DFT results

Compound & Space group & Case & Method & Remark & Substitution energy [eV] \\
\hline
In2Ga4AsSb5 & P3m1 & Sn substituting for Sb (site 3 of 5), 1 in 15 & DFT (PBEsol) & doubtful & 0.62 \\